First-principles data

crystal  case  theory  remark  q_IAO(Si) in the ground state [e]
atomistic model 3 of SiO₂ on the (001) surface of silicon  Si atom (bonded to 4 Si at 2.36 to 2.43 Å; 0.5 Å into the Si from the interface) in a stack  HSE06  one small model of the interface  -0.19
film of HfO₂ on SiO₂-covered Si(001)  Si atom (bonded to 3 Si at 2.33 to 2.42 Å; 0.0 Å from the defect's centre; 0.7 Å into the Si from the Si/SiO2 interface at the channel's lower face) at a Si dangling bond (backed by three Si) (charge 0; spin moment 1 μB; 0.7 Å into the Si from the Si/SiO2 interface at the channel's lower face) in a stack  HSE06  one small model of the interface  -0.05